With vdW-DF3-opt1, we obtain for the (0 1 0) face of B1 Pt2 (Pnnm, #58) (5.6 Å thin film) a WF of 5.33 eV. Calculations on the (101) surface of Ca5Zn4Ga (P4/mmm) (10.6 Å film) with r²SCAN+SOC yield a WF of 3.07 eV. Calculations on the (100) surface of ScAlGe (Cmcm) (5.9 Å film) with r²SCAN yield a WF of 3.89 eV. With LDA, we obtain for the (11-20) face of F6 In1 Zn1 (R-3, #148) (13.2 Å thin film) a WF of 10.25 eV. With r²SCAN, we obtain for the (0 0 1) face of C2 U1 W1 (Pnma, #62) (11.0 Å thin film) a WF of 4.87 eV. With r²SCAN+D3(BJ), we obtain for the (10-10) face of Ag2 Mg2 Sn2 Sr1 (R-3m, #166) (5.4 Å thin film) a WF of 3.29 eV. With PBEsol, we obtain for the (0001) surface of ScPd2In2 (P-3m1) (5.5 Å film) a WF of 4.29 eV. With r²SCAN, we obtain for the (1 1 0) face of Hf1 Te4 Ti1 (Imma, #74) (8.3 Å thin film) a WF of 5.14 eV. With optB88-vdW, we obtain for the (1 0 0) face of Ge1 Pt2 Sn1 (Pmmn, #59) (11.9 Å thin film) a WF of 4.64 eV. Calculations on the (10-10) face of As2 Mn1 Y6 (P-62m, #189) (6.7 Å thin film) with r²SCAN yield a WF of 3.05 eV. With PBEsol, we obtain for a (001) film of Ni1 Ru1 Si1 (ca. 10 Å thick, in the ordered crystal's own setting, outermost Ni sites occupied by Co) a WF of 4.65 eV. Calculations on the (1 0 0) face of Pt2 Si1 Y1 (Pnma, #62) (10.9 Å thin film) with PBEsol yield a WF of 4.87 eV. Calculations on the (1 0 0) face of Cu4 Mn1 S5 (I-4, #82) (12.1 Å thin film) with r²SCAN yield a WF of 5.94 eV. With LDA, we obtain for the (0001) face of Pd2 Se3 (R-3c, #167) (5.5 Å thin film) a WF of 5.77 eV. With r²SCAN+SOC, we obtain for the (0 1 0) face of Ca3 Co4 Ga2 (C2/m, #12) (4.1 Å thin film) (remark: doubtful) a WF of 2.55 eV. With r²SCAN, we obtain for the (0 0 1) face of Pt2 Th1 (I4/mmm, #139) (21.5 Å thin film) a WF of 3.57 eV. With HSE06, we obtain for the (001) surface of Zr2Si (I4/mmm) (7.6 Å film) a WF of 3.16 eV. Calculations on the (11-20) face of Ga2 In1 Rh1 Sc4 (R-3m, #166) (4.7 Å thin film) with HSE06 yield a WF of 3.44 eV. Calculations on the (1 0 0) face of Ni2 Sc2 Si1 (Immm, #71) (7.8 Å thin film) with r²SCAN+rVV10 yield a WF of 4.04 eV. With r²SCAN+SOC, we obtain for the (10-10) face of Ge1 Si1 Sn2 (P-3m1, #164) (d_slab = 14.6 Å, hydrogen termination) a WF of 4.19 eV. With BEEF-vdW, we obtain for the (0 0 1) face of In5 Ni1 Pd6 (Immm, #71) (12.9 Å thin film) a WF of 4.54 eV. With LDA, we obtain for the (10-10) face of hexagonal sodium phosphide (P63/mmc, #194) (17.1 Å thin film) a WF of 3.16 eV. Calculations on the (0 0 1) face of Ag2 Ga4 Sc3 (C2/m, #12) (21.8 Å thin film) with HSE06 yield a WF of 4.15 eV. Calculations on the (1 0 0) face of Al2 As1 Cu1 Se2 (I-4m2, #119) (5.9 Å thin film) with PBEsol (remark: doubtful) yield a WF of 4.76 eV.